{"formula": "NbPt₃", "sg": "No. 221", "case": "fixed NbIr₃ cell", "xc": "PET-OMat-S (machine-learned potential)", "K0 [GPa]": 304}
{"formula": "Ag₃Te₆BrCl₂", "sg": "No. 1", "xc": "PET-OMat-S (machine-learned potential)", "lowest Γ-point phonon frequency excluding acoustic modes (imaginary reported as negative) [cm-1]": 27.81}
{"formula": "zirconium trisulfide", "sg": "No. 63", "xc": "rMS-RPBEl", "CBM effective mass [m_0]": 0.73}
{"formula": "Sn4Ge5Si5", "sg": "R3m", "case": "-1% biaxial strain in the (0001) plane", "xc": "r²SCAN", "average volume per atom [Å³ per atom]": 24.7}
{"formula": "Mg₂InN", "sg": "No. 166", "xc": "PET-OMat-S (machine-learned potential)", "average volume per atom [Å³ per atom]": 17.3}
{"formula": "CsAuHgS₂", "sg": "No. 67", "xc": "MACE-MPA-0 (machine-learned potential)", "formation energy [eV per atom]": -0.54}
{"formula": "TaW₂Ti₄Cu₂", "sg": "No. 12", "xc": "r²SCAN", "average volume per atom [Å³ per atom]": 15.5}
{"formula": "Hg₂BeSeTe₂", "sg": "No. 156", "xc": "r²SCAN", "remark": "doubtful: the cell is unstable against strain in DFT", "c11 [GPa]": 33.20, "c12 [GPa]": 59.35, "c13 [GPa]": 34.84, "c33 [GPa]": 94.13, "c44 [GPa]": 14.01}
{"formula": "Zr₄FeNi", "sg": "No. 97", "xc": "HSE", "density of states within about 0.2 eV of the Fermi energy [states/eV per atom]": 0.708, "VRH shear modulus G [GPa]": 20.63, "Hill-averaged Young's modulus [GPa]": 58.66, "c11 [GPa]": 165.4, "c12 [GPa]": 163.5, "c13 [GPa]": 67.57}
{"formula": "W₅Rh", "sg": "No. 123", "case": "fixed Cr₅Rh cell", "xc": "GGA-PBEsol", "computed energy gap [eV]": 0.00}
{"formula": "Ge4Si5C3", "sg": "Cm", "xc": "OFR2", "density of states within about 0.4 eV of the Fermi energy [states/eV per atom]": 0.280}
{"formula": "NiPtAg₄Cu₁₀", "sg": "No. 6", "case": "uniaxial ε_[001] = +3%, ε⊥ = 0", "xc": "GGA-PBEsol", "density of states within about 0.4 eV of the Fermi energy [states/eV per atom]": 0.411, "E_strain [meV atom⁻¹]": 8.595, "applied uniaxial stress (σ > 0 for tension) [GPa]": 6.849}
{"formula": "Mn₃Ir₄", "sg": "No. 139", "xc": "SOGGA", "remark": "doubtful: it includes the strain energy of another functional's geometry", "formation energy [eV per atom]": -0.08}
{"formula": "Sr2Mg2ZnIn3Si4", "sg": "Cm", "xc": "PET-OMat-S (machine-learned potential)", "lowest Γ-point phonon frequency excluding acoustic modes (imaginary reported as negative) [cm-1]": 45.22}
{"formula": "CsRhS2", "sg": "R3m", "xc": "optB88-vdW", "computed energy gap [eV]": 1.08}
{"formula": "IrNiPd₄", "sg": "No. 38", "xc": "GGA-PBEsol", "density of states within about 0.2 eV of the Fermi energy [states/eV per atom]": 1.877, "spin polarization near the Fermi level [%]": -33.85, "largest local magnetic moment (spin contribution) [Bohr magnetons]": 0.881}
{"formula": "Rb₂PbTe₂", "sg": "No. 72", "case": "under biaxial strain of +0.75% in the (001) plane", "xc": "r²SCAN", "CBM effective mass [m_0]": 0.96}
{"formula": "Fe₂Mn", "sg": "No. 12", "case": "under uniaxial strain of +1.5% in the [010] direction", "xc": "HSE03", "computed energy gap [eV]": 0.00}
{"formula": "Zr₂Pt₂GaBi", "sg": "No. 122", "xc": "GGA-PBEsol", "remark": "without LO-TO splitting", "ω_max(Γ) [cm-1]": 228}
{"formula": "ZnPd₂In", "sg": "No. 123", "xc": "r²SCAN", "K0 [GPa]": 145}
{"formula": "Ca₂MgS₃", "sg": "No. 164", "xc": "HSE", "remark": "doubtful: it includes the strain energy of another functional's geometry", "formation energy [eV per atom]": -2.03}
{"formula": "WPt₂SSe₅", "sg": "No. 156", "xc": "r2SCAN+rVV10", "average volume per atom [Å³ per atom]": 21.3}
{"formula": "In2Al3P5", "sg": "R3m", "case": "-1.5% biaxial strain in the (10-10) plane", "xc": "GGA-PBEsol", "average volume per atom [Å³ per atom]": 21.9}
{"formula": "Fe2Co3Ga", "sg": "P-3m1", "xc": "GGA-PBEsol", "formation energy [eV per atom]": -0.17}